Q: What does r2SCAN give for Li_Zr in tetragonal zirconium germanate (I4₁/a, no. 88) (sublattice concentration 1/8)?
A: The substitution energy is 12.87 eV.